Simulation summary

Calculations on the etch step (*Ge)2(*GeH)Si(OH) + H2O(g) → (*Ge)(*GeH)Si(OH)2 + *GeH (H2O breaking the Si-Ge back bond) on Si0.5Ge0.5(100)-(2×1), with one H on each dimer atom (at the Si that starts bonded to O at 1.66, Ge at 2.39, Ge at 2.39 and Ge at 2.46 Å, whose 2.39 Å bond breaks, 1.22 nm² cell) with transition-state theory on HSE06-D3(BJ)//r2SCAN+rVV10 (remark: r2SCAN+rVV10 missed its lab check on barriers; one random arrangement of the alloy) yield a decadic logarithm of the barrier-crossing frequency per vacant site in s⁻¹ from the gas at 1 Torr and 25 °C of -14.7, a decadic logarithm of the barrier-crossing frequency per vacant site in s⁻¹ from the gas at 1 Torr and 250 °C of -7.5, a decadic logarithm of the barrier-crossing frequency per vacant site in s⁻¹ from the gas at 1 Torr and 600 °C of -3.5, a log10 k (k in s⁻¹, reaction from the adsorbed state, 25 °C) of -12.4, a log10 k (k in s⁻¹, reaction from the adsorbed state, 250 °C) of -2.1 and a log10 k (k in s⁻¹, reaction from the adsorbed state, 600 °C) of 3.4.
With transition-state theory on r2SCAN+rVV10, we obtain for the reaction SiH3CH3(g) → SiH2CH3* + H* (dissociative adsorption; SiH2CH3 goes to the Si rest atom and H to the Si adatom) at an adatom and the nearest rest atom (bare Si and bare Si) on clean Si(111)-2×2 with adatoms (1.54 nm² cell) (remark: this method missed its lab check on barriers) a log10 of the number of barrier crossings per second per free site from the gas at 1 Torr, 400 °C of -1.2, a log10 of the number of barrier crossings per second per free site from the gas at 1 Torr, 600 °C of -0.3, a log10 of the number of barrier crossings per second per free site from the gas at 1 Torr, 800 °C of 0.2, a log10 of the number of barrier crossings per second per free site from the gas at 1 Torr, 1000 °C of 0.7, a log10 of the surface reaction rate constant in s⁻¹, starting from the adsorbed state, at 400 °C of 6.4 and a log10 of the surface reaction rate constant in s⁻¹, starting from the adsorbed state, at 600 °C of 7.6.
Calculations on the reaction AsH3(g) + H* → AsH2* + H2(g) (exchange with a surface group; the two bonds swap partners) at a surface Ge atom on Ge(110) surface covered with adsorbed hydrogen (1.36 nm² cell) with transition-state theory on rev-vdW-DF2//r2SCAN+rVV10 (remark: not checked against measurements) yield a log10 of the number of barrier crossings per second per free site from the gas at 1 Torr, 300 °C of -10.6, a log10 of the number of barrier crossings per second per free site from the gas at 1 Torr, 400 °C of -8.6 and a log10 of the number of barrier crossings per second per free site from the gas at 1 Torr, 500 °C of -7.0.
Calculations on the etch step (*N)2(*NH)Si(NH2) + HF(g) → (*N)2(*NH)SiF + NH3(g) (HF replacing NH2, with a neighbouring group of the surface as the proton's relay) on amorphous Si3N4 with 4.3 NH2 and 4.3 NH per nm² (at the Si that starts bonded to N at 1.71, N at 1.71, N at 1.81 and N at 1.85 Å, whose 1.71 Å bond breaks, 1.16 nm² cell) with transition-state theory on rev-vdW-DF2//r2SCAN+rVV10 (remark: r2SCAN+rVV10 missed its lab check on barriers; its edge-sharing tetrahedra may be unusually reactive; one patch of a glass that a learned potential made; one site of one small amorphous model; other bonds change too; the surface is metastable, as it has a lower form) yield a decadic logarithm of the barrier-crossing frequency per vacant site in s⁻¹ from the gas at 1 Torr and 25 °C of -4.5, a decadic logarithm of the barrier-crossing frequency per vacant site in s⁻¹ from the gas at 1 Torr and 250 °C of -1.9 and a decadic logarithm of the barrier-crossing frequency per vacant site in s⁻¹ from the gas at 1 Torr and 600 °C of -0.6.
With transition-state theory on ωB97M-V//r2SCAN+rVV10, we obtain for the reaction SiCl2(g) + CH3* → CH2(SiHCl2)* (insertion in a surface bond) at a surface C atom on otherwise H-covered 4H-SiC(000-1) (a neighbouring C bears H, 0.98 nm² cell) (remark: not checked against measurements) a log10 of the number of barrier crossings per second per free site from the gas at 1 Torr, 1100 °C of -5.1, a log10 of the number of barrier crossings per second per free site from the gas at 1 Torr, 1350 °C of -3.9 and a log10 of the number of barrier crossings per second per free site from the gas at 1 Torr, 1600 °C of -3.0.
With transition-state theory on RPBE//r2SCAN+rVV10, we obtain for the etch step (*O)2SiF(OH) + HCl(g) → (*O)SiClF(OH) + *OH (HCl breaking the Si-O back bond) on amorphous SiO2 with an OH coverage of 4.1 nm⁻² (at a site where one Si atom starts bonded to F at 1.59, O at 1.59, O at 1.61, O at 1.63 Å, 1.45 nm² cell) (remark: r2SCAN+rVV10 missed its lab check on barriers; one patch of a glass that a learned potential made; one site of one small amorphous model; the reference surface relaxed to a lower form; the surface is metastable, as it has a lower form) a common logarithm of the reaction frequency per free site in s⁻¹ at 25 °C, gas supplied at 1 Torr of -25.6, a common logarithm of the reaction frequency per free site in s⁻¹ at 250 °C, gas supplied at 1 Torr of -13.7, a common logarithm of the reaction frequency per free site in s⁻¹ at 600 °C, gas supplied at 1 Torr of -7.3 and a log10 of the surface reaction rate constant in s⁻¹ at 25 °C, from the adsorbed state of -17.4.
With transition-state theory on rev-vdW-DF2//r2SCAN+rVV10, we obtain for the ligand transfer F* + GaCl3 → Cl* + GaFCl2, which hands Cl to a top Hf atom (originally bonded to 5 F and 3 O) on fluorine-terminated m-HfO2(-111) with a F surface density of 18.3 nm⁻² (1.31 nm² cell) (remark: r2SCAN+rVV10 missed its lab check on barriers; a higher saddle may lie on the way; other bonds change too; the products lie above the transition state; the starting site has a lower form; the surface is metastable, as it has a lower form) a common logarithm of the reaction frequency per free site in s⁻¹ at 150 °C, gas supplied at 1 Torr of -1.3, a common logarithm of the reaction frequency per free site in s⁻¹ at 250 °C, gas supplied at 1 Torr of -1.0, a common logarithm of the reaction frequency per free site in s⁻¹ at 350 °C, gas supplied at 1 Torr of -0.7, a log10 of the surface reaction rate constant in s⁻¹ at 150 °C, from the adsorbed state of 3.8, a log10 of the surface reaction rate constant in s⁻¹ at 250 °C, from the adsorbed state of 5.5 and a log10 of the surface reaction rate constant in s⁻¹ at 350 °C, from the adsorbed state of 6.6.